DFT results

formula	symmetry	system	functional	remark	result	measured
InAlPSb	Cm	neutral P vacancy (site 2 of 4), 32-atom cell	r2SCAN	doubtful: the moment doesn't fit the electron count, so bands are partly filled on this k-mesh	calculated gap between filled and empty levels 0.000 eV	-
hexagonal Li3Sb	P63/mmc	-	r2SCAN	-	lattice constant a 4.677 Å; lattice constant c 8.324 Å	a = 4.71 Å (Na3As type, high-temperature phase)
ordered Mg0.25Cd0.75Se0.25Te0.75	Cm, monoclinic	-	r2SCAN	-	lattice constant a 16.81 Å; lattice constant b 4.552 Å; lattice constant c 7.854 Å; density 5.146 g/cm³; mean distance to the nearest neighbour 2.731 Å; mean distance from Cd to its 4 nearest neighbours 2.790 Å	-
LaIrGe (lanthanum iridium germanide)	P63/mmc, hexagonal	(11-20) surface, 8.5 Å film	HSE06	doubtful: it includes the strain energy of another functional's geometry	surface energy 1.22 J/m2	-
MoPt2Ge3 (molybdenum platinum germanide)	Pmc21, orthorhombic	(010) surface, 9.3 Å film	r2SCAN	-	mean distance to the nearest neighbour 2.507 Å; distance between the film's outermost nuclei 8.103 Å; shortest distance between two atoms 2.467 Å	-
cubic titanium disulphide	-	-	r2SCAN	-	lattice constant a 9.810 Å	-
NiAs-type titanium(II) selenide	-	(11-20) surface, 8.4 Å film	PBEsol	-	surface energy 1.20 J/m2	-
CsInBiH (cesium indium bismuth hydride)	P3m1, trigonal	(11-20) surface, 4.8 Å film	PBEsol	-	electron affinity 2.70 eV	-
Cr-Ir-Zn compound CrIr2Zn	P4/mmm, tetragonal	neutral interstitial H (H_i), 32-atom cell	HSE06	-	density of states within about 0.4 eV of the Fermi level 0.451 states/eV per atom	-
TiIrCoGe (titanium iridium cobalt germanide)	I-4m2, tetragonal	(100) surface, 9.6 Å film	LDA	doubtful: it includes the strain energy of another functional's geometry	surface energy 2.54 J/m2	-
AlB2P2As	I-4m2, tetragonal	-	SCAN	doubtful: it includes the strain energy of another functional's geometry	formation energy -0.26 eV/atom	-
Ba2Ga3Al4Si (barium gallium aluminum silicide)	P-4m2, tetragonal	-	SG4	-	volume 21.7 Å³/atom	-
ordered Cs0.5Rb0.5YSe2	P-6m2, hexagonal	-	r2SCAN	-	lattice constant a 4.231 Å; lattice constant c 16.31 Å	-
MgBeSn2As4 (magnesium beryllium tin arsenide)	I-4, tetragonal	(100) surface, 14.4 Å film	HISS	-	calculated band gap 1.60 eV	-
W3B2 (tungsten boride)	P4/mbm, tetragonal	C atom occupying a B lattice site (CB), 1 in 12	SG4	-	density of states within about 0.4 eV of the Fermi level 0.436 states/eV per atom	-
ordered YZn4In0.5Ga0.5	Immm, orthorhombic	-	PET-OMAD-S (machine-learned potential)	-	transverse speed of sound in a polycrystal 2.373 km/s; elastic Debye temperature 305.1 K	-